1. U₂YCs₃Te₆ (C2/m, No. 12): r²SCAN+rVV10 average Bader volume per Cs atom 40.5 Å^3, average Bader volume per Y atom 17.0 Å^3, average Bader volume per U atom 24.9 Å^3, average Bader volume per Te atom 49.8 Å^3